DFT results

Task: estimate the GGA-PBEsol result for a substitutional Hg impurity at the Cd site (site 4 of 4) in Cd₄Zn₄SSe₇ in Pm (1 in 8).
Answer: ΔE_sub 0.76 eV

Task: estimate the MS1 result for a substitutional Cd impurity at the Ag site (next to 8 Ag and 4 Ga) in Ag₆GaAl in P4/mmm (1 in 24) (remark: doubtful: it includes the strain energy of another functional's geometry).
Answer: ΔE_sub 0.05 eV